InZnPS [Cm] by PET-MAD-S 1.6+D3(BJ) (machine-learned potential) => volume 22.6 Å³ per atom
BaTeSe2 [P4mm], Y atom occupying a Ba lattice site (YBa), on 1 of 8 sublattice sites by PBEsol => substitution energy 0.90 eV
InTlAg2S4 [I-4] by WC => formation energy -0.34 eV per atom
Ga2AlInP3As [Pm] by mBEEF => hole mass (harmonic mean over directions) 0.278 m_e
Fe3Si [Fm-3m], Co substituting for Si, 1 in 8 by HSE06 => density of states within about 0.4 eV of the Fermi level 0.353 states/eV per atom, spin polarisation near the Fermi level -37.51 %, net spin moment of the cell 65.63 μB, largest spin moment on one atom 2.938 μB
Bi2Sb2Ga2Te9 [C2/m], sheet, 1 layer by r2SCAN+SOC => ionization potential 4.98 eV
CaWO4 [I41/a], Fe substituting for W, 25% Fe by HSE06 => calculated gap between filled and empty levels 3.486 eV, net spin moment of the cell 2 μB, largest spin moment on one atom 1.521 μB
SnZr3O8 [I-42m] by MACE-MPA-0 (machine-learned potential) => formation energy -3.04 eV per atom
AlCoVTi [F-43m], (1 1 0) facet, d_slab = 6.3 Å by r2SCAN+rVV10 (remark: doubtful) => calculated band gap 0.00 eV
GaRhSb [F-43m], neutral Rh on the Sb site (RhSb), 24 atoms per supercell, pure elements as reference by WC (remark: doubtful: it includes the strain energy of another functional's geometry) => formation energy 1.18 eV
Cu3Mg2Ge [P6_3/mmc], Fe atom occupying a Cu lattice site (FeCu), on 1 of 18 sublattice sites by PBEsol => substitution energy 0.67 eV
Cd2STe [Pmn2_1], neutral Cd-site vacancy (VCd) (next to 3 S and 1 Te), 32-atom supercell by HLE16 => calculated widest gap near the Fermi level 1.858 eV, calculated gap between filled and empty levels 0.000 eV